CH3C(O)CHCCH adsorbed on Mo(321) by optB88-vdW//rev-vdW-DF2 (remark: the same calculation in rev-vdW-DF2 missed its lab check) → reaction energy to form it from the gases CH4, H2O and H2 2.49 eV
aqueous [Fe(C4H4O5)(H2O)4]⁺, octahedral, sextet, ligand bound by 1 alcohol O and 1 carboxyl O, protonated at carboxyl O; ligand, in any protonation state: L-malate by ωB97M-V/SMD//B3LYP-D4 with no outer waters → energy of the highest occupied molecular orbital -9.813 eV, LUMO energy (may be a diffuse state) -1.133 eV, Gibbs energy of solvation in a continuum solvent -420.5 kJ/mol, dipole moment (origin at the center of mass) 20.21 D
CsCl-type AuCd by TASK (remark: not checked against measurements; the lattice has imaginary phonons at 295 K in one or more functionals) → ρλ at constant λ 9.32 ×10⁻¹⁶ Ω m²
amorphous-phase InGaZnO4, Ga atom (bonded to 5 O; to 4 O without the defect; 3.14 Å from the defect) at an O vacancy (charge +2; the missing O was bonded to 2 In and 2 Zn; nearest metals Zn at 2.0 Å, In at 2.2 Å, In at 2.5 Å, Zn at 2.6 Å and Ga at 3.1 Å) by LAK on r2SCAN geometries (remark: such values missed their lab check; a learned potential made the glass; includes a lasting rearrangement of the glass) → ⁷¹Ga C_Q 13.6 MHz
uncovered (111) face of copper, Cl atom (in Cl3MoO; bonded to Mo) of reacted MoOCl4 (split into Cl3MoO (on Cu) and Cl (on Cu)), surface coverage 1.14 nm⁻² by r2SCAN+rVV10 (remark: other products may be lower) → Cl-Mo bond distance 2.30 Å, height along the surface normal, measured from the adsorbate-free slab's topmost heavy atom 4.2 Å
the aqueous equilibrium [PtCl5(OH)]²⁻ + Cl⁻ + H⁺ ⇌ [PtCl6]²⁻ + H2O by DLPNO-CCSD(T)/CBS//B3LYP-D4 plus ωB97M-V/SMD solvation with no outer waters and a literature proton hydration energy (remark: not checked against measurements, and ωB97M-V/SMD's mean absolute error on binding constants is 8.1 log units) → log10 equilibrium constant (25 °C) 15.0
substrate-free Hf0.5Zr0.5O2 film with a thickness of 6 cation layers, cut parallel to the (100) plane of the polar Pca21 crystal, polar axis c, Hf and Zr in alternate planes, 1×2 cell, bare, doped with 1 La for Hf and 1 interstitial H per 51 Å² cell, dopants in the middle layers by r2SCAN+rVV10 (remark: not checked against measurements; its sign can depend on which middle layer the dopants took) → doping-induced change in the work function difference between faces (initially higher vacuum-level face minus initially lower) -0.19 eV
the gas-phase dissociative ionization e⁻ + SiH3SiH → SiH + SiH3⁺ + 2 e⁻ by PBE0-D3(BJ)//ωB97X-D3(BJ) (remark: not checked against measurements) → 0 K thermochemical threshold energy 10.81 eV
gaseous AsMe2, name: dimethylarsenic by ωB97M-V without VV10//ωB97X-D3(BJ) (remark: not checked against measurements) → mean static electronic polarizability ⟨α⟩ 8.96 Å³
MeSH adsorbed on Si0.5Ge0.5(100)-(2×1), with one H on each dimer atom, coverage 0.82 per nm², intact by HSE06-D3//r2SCAN+rVV10 (remark: not checked against measurements; one random arrangement of the alloy) → adsorbate binding energy Eb (more negative = stronger binding) -0.31 eV
clean α-Al2O3(0001) surface, Cl atom (bonded to Al, and to Al of the surface; one of 3 alike) of intact adsorbed AlCl3, surface coverage 0.73 nm⁻² by PBEsol ΔSCF on r2SCAN+rVV10 geometries (remark: its lab check passed, but had no case like this) → Cl 2p3/2 binding energy (referenced to the vacuum level of the adsorbate-free surface, calibrated to one measured line) 204.99 eV
monoclinic Ga2O3, substitutional Tc impurity at the Ga site, Ga site in a shell of 6 O, mean radius 2.00 Å, charge states +1 and 0 with net moments of 3 μB and 2 μB respectively by HISS (remark: this method missed its lab check) → (+/0) donor level above the valence band 4.03 eV, (+/0) donor level below the conduction band 1.36 eV